compound  space group  system  functional  remark  result
ferroelectric Pca2_1 Hf0.5Zr0.5O2(001) film sandwiched between O-terminated RuO2(100) electrodes under short-circuit conditions  -  8 cation planes thick, ordered alloy, rutile RuO2 strained to fit the film, abrupt single-domain model, polarization counted from cubic fluorite, with 1/2 N added for each outermost cation at its top interface, polarized away from the top interface  r²SCAN+rVV10  not checked against measurements; sensitive to spin; sensitive to spin in the reference capacitor; the reference film became distorted at an interface  top-contact Schottky barrier for electrons minus that of the stoichiometric contact -0.33 eV
dissociation of adsorbed SiH2Cl2 into SiH2Cl* and Cl* on the Co/Si-terminated (100) surface of CoSi at an EtCp precoverage of 1.9 nm⁻²  -  supercell area of 1.56 nm²  r²SCAN+rVV10//rev-vdW-DF2  not checked against measurements; it may split as it lands; the slab's lower magnetic state isn't used  energy change of the surface reaction, each species adsorbed on its own -0.14 eV
InAs  F-43m, no. 216  pulled along [100] under a steady isostatic pressure of 8 GPa, otherwise free to deform, stress and strain zeroed after pressurization  PBEsol  not checked against measurements; in r2SCAN an instability sets in before the peak  ideal tensile strength (first maximum of the true stress) 14.5 GPa; engineering strain corresponding to the ideal tensile strength 26.5 %
Ni(CO)4 adsorbed on the mixed aluminum/nickel-terminated (110) face of NiAl already covered with 5.3 CH3 species per square nanometer  -  supercell area of 0.94 nm²  RPBE//rev-vdW-DF2  the same calculation in rev-vdW-DF2 missed its lab check on clean surfaces  adsorption energy penalty vs. the clean surface (positive = weaker binding) 0.61 eV
Al(N(CH3)2)Br2 adsorbed on Al-terminated D023-ZrAl3(110)  -  -  rev-vdW-DF2  -  intra-adsorbate C–N bond length 1.48 angstrom
Mg segregated to the Σ11 (113)[1-10] symmetric tilt GB in face-centred cubic Al  -  dopant on Al site, 7.56 dopant atoms/nm²  r²SCAN + Landauer transport  this method missed its lab check on pure metals' clean boundaries; may not be converged  solute contribution to the specific grain boundary resistance 0.134 fΩ m²; ASR (area-specific resistance) 0.480 fΩ m²; average probability of electron reflection 40.8 %; G/A (Landauer) 0.8503 ×10¹⁵ S/m²
HCO* on Si-precovered Ni-terminated δ-Ni2Si(100) (cell axes ordered b < a < c, 15.3 Si per nm²)  -  supercell area of 1.05 nm²  r²SCAN+rVV10//rev-vdW-DF2  the same calculation in rev-vdW-DF2 missed its lab check on clean surfaces  reaction energy to form it from the gases CH4, H2O and H2 1.07 eV; adsorption energy penalty vs. the clean surface (positive = weaker binding) -0.44 eV
orthorhombic Sb2Se3  Pnma  interstitial Pd  r²SCAN+rVV10  -  Pd–Sb nearest-neighbour bond length for charge +4 2.55 angstrom; Pd–Se nearest-neighbour bond length for charge +2 2.50 angstrom; Pd–Se nearest-neighbour bond length for charge 0 2.45 angstrom; Pd–Se nearest-neighbour bond length for charge -2 2.54 angstrom
c-Si  -  Ga_Si-Cr_i pair, net spin moment: 4 μB for charge +1, 5 μB for charge 0  HSE06  -  (+1/0) level relative to the valence band maximum 0.27 eV; (+1/0) level's depth below the conduction band minimum 0.87 eV
CuAl2  I4/mcm, no. 140  random distribution of Ga on the Al sublattice, defect-to-lattice-site ratio 6.2:100, corresponding to 9% of the aluminum positions  PBEsol  -  closest Ga···Ga contact 2.65 angstrom; smallest separation between any gallium atom and its nearest copper neighbour 2.55 angstrom; smallest separation between any gallium atom and its nearest aluminum neighbour 2.65 angstrom; closest Cu···Cu contact 2.40 angstrom; smallest separation between any copper atom and its nearest aluminum neighbour 2.53 angstrom; closest Al···Al contact 2.69 angstrom
C diffusion along the (11-21)[1-100] symmetric tilt grain boundary in hcp Ru  -  -  r2SCAN  this method missed its lab check  segregation energy referenced to the solute's lowest-energy site in bulk Ru (negative values favor segregation) -0.34 eV
HfF4 (amorphous)  -  ligand transfer F* + BBr3 → Br* + BFBr2, which hands Br to a top Hf atom (originally bonded to 6 F), 1.39 nm² supercell  r²SCAN+rVV10  one site of one small amorphous model  d_Br-Hf (new bond, product) 2.46 angstrom
reactant complex of the gas-phase ligand exchange SiH3N(CH3)2 + Ga(CH3)3 → SiH2(CH3)(N(CH3)2) + GaH(CH3)2  -  singlet spin state  PBE0-D3(BJ)//ωB97X-D3(BJ)  not checked against measurements  H_rel (298 K, separated reactants as zero) -64.0 kJ/mol
HfAl2O5 in the amorphous state  -  reaction Hf-O + H2 → Hf-H + H-O of one molecule with one Hf-O bond, one representative bond of length 2.11 Å between the attacked Hf (bound to 8 O) and the departing O (bound to 2 Al and 1 Hf, at 106° and 113° to the bond)  transition-state theory on r²SCAN+rVV10  not checked against measurements; a learned potential made the glass; other bonds change too; the search is unsure in glasses with a metal; the attacked bond doesn't fully break; no tunnelling or back reaction  log10 of the first-order rate constant in s⁻¹ at 400 °C for a molecule adjacent to the bond 5.8; log10 per-bond rate (s⁻¹, equilibrated with 1 bar of gas, 400 °C) -12.8; log10 of the first-order rate constant in s⁻¹ at 900 °C for a molecule adjacent to the bond 8.7; log10 per-bond rate (s⁻¹, equilibrated with 1 bar of gas, 900 °C) -4.8
wurtzite ZnO  P63mc  Ag on Zn's site next to interstitial Li, in its lowest form at each charge  HSE06  not checked against measurements  (+1/0) level relative to the valence band maximum 0.64 eV; dε(+1/0)/dP, referenced to the VBM -1 meV/GPa; linear pressure coefficient of E_CBM − ε(+1/0) 17 meV/GPa
amorphous SiO2 on amorphous InGaZnO4 (model 2)  -  In atom (bonded to 6 O at 2.07 to 2.38 Å; 3.4 Å from the defect's centre; 0.1 Å into the amorphous InGaZnO4 from the interface) at an O vacancy with added H and F (charge +2; 0.9 Å into the amorphous InGaZnO4 from the interface) in a stack  HSE06  one small model of the interface  IAO partial charge on In in the ground state 1.24 e
Ge4SeS3  P-1, no. 2  Ar_i, chemically ordered alloy  r²SCAN+rVV10  the guest may have taken a host atom's site; this charge state isn't settled  Ar–Ge nearest-neighbour bond length for charge 0 3.09 angstrom; Ar–Ge nearest-neighbour bond length for charge -2 3.00 angstrom
monoclinic HfO2  P2_1/c, no. 14  Sr_Hf-Ta_Hf pair, charge 0, spin 1/2, about C1 symmetry, nucleus: Hf with 7 O at 2.03 to 2.27 Å, 3.89 Å from the atom with the most spin  HSE06  the isotropic part lacks core polarization  A_iso(¹⁷⁷Hf) 6.39 MHz; ¹⁷⁷Hf dipolar HFC A_dip (A∥ = A_iso + 2A_dip) 3.04 MHz
single Hf atom adsorbed on clean AlN(10-10)  -  -  transition-state theory on rev-vdW-DF2 with r²SCAN+rVV10's prefactor  the same calculation in r2SCAN+rVV10 missed its lab check on barriers; the adatom is metastable, as it's lower once it enters or rearranges the surface  single-path hopping rate in the second most favourable direction at 25 °C 7.2e-42 s⁻¹; single-path hopping rate in the second most favourable direction at 100 °C 6.1e-31 s⁻¹; single-path hopping rate in the second most favourable direction at 250 °C 1.8e-18 s⁻¹; single-path hopping rate in the second most favourable direction at 400 °C 1.4e-11 s⁻¹
HF2⁻-mediated Si–N bond breaking with NH4⁺ participation in the SiCN model compound Si(CH3)(OH)2-NHSiH3 in water  -  associative alternative to the most favorable pathway found, 1 M etchant as a preformed complex, 3 added explicit waters  PBE0-D3(BJ)/SMD//B3LYP-D4  this method missed its lab check; ωB97M-V's Si-N barriers are far below those from measured etch rates  activation free energy at 25 °C (largest rise from the reactants or any earlier minimum) 67.3 kJ/mol
vapor-phase HI addition to MoOCl3 producing Mo(OH)Cl3I  -  -  transition-state theory with Eckart tunneling on PBE0-D3(BJ)//ωB97X-D3(BJ)  not checked against measurements; may be far slower at low pressure  log10 k at 100 °C (high-pressure limit, k in cm³ molecule⁻¹ s⁻¹) -19.0; log10 k at 200 °C (high-pressure limit, k in cm³ molecule⁻¹ s⁻¹) -18.0; log10 k at 300 °C (high-pressure limit, k in cm³ molecule⁻¹ s⁻¹) -17.3; log10 k at 400 °C (high-pressure limit, k in cm³ molecule⁻¹ s⁻¹) -16.8
gaseous Ir(C4H6)  -  name: (butadiene)iridium  binary-encounter-Bethe (BEB) theory on G0W0 levels//ωB97X-D3(BJ)  not checked against measurements  total electron-impact ionization cross section at 8 eV 0.424 Å²; total electron-impact ionization cross section at 10 eV 1.72 Å²; total electron-impact ionization cross section at 12 eV 3.27 Å²; total electron-impact ionization cross section at 15 eV 5.78 Å²; total electron-impact ionization cross section at 20 eV 9.81 Å²; total electron-impact ionization cross section at 30 eV 15.1 Å²
gas-phase proton-transfer reaction AlH(CH3)I + HI → AlHI2 + CH4  -  -  PW6B95-D3(BJ)//ωB97X-D3(BJ)  the same calculation in ωB97M-V missed its lab check on activation energies  activation enthalpy at 298 K relative to the separated reactants on the singlet surface 8.3 kJ/mol
individual chromium adatom on the surface of monolayer 1T-PtS2  -  -  rev-vdW-DF2  the same calculation in r2SCAN+rVV10 missed its lab check on metal adatoms; a closer site of lower spin may have been missed  E_b of the adatom relative to the free atom (negative = bound) -1.923 eV